DFT results

monoclinic Sr2Ca3Pt2 (C2/m, #12)
functional: r2SCAN meta-GGA
calculated electronic band gap: 0.00 eV